DFT results

HSE predicts that the Se_Cd defect in stannite-type Cu2CdGeTe4 (1 in 4) (remark: doubtful: it includes the strain energy of another functional's geometry) has an energy of substitution of 2.25 eV.

r2SCAN+SOC predicts that Sr substituting for Rh in TiRh3 (space group Pm-3m) (1 in 24) (remark: doubtful: it includes the strain energy of another functional's geometry) has an energy of substitution of 3.60 eV.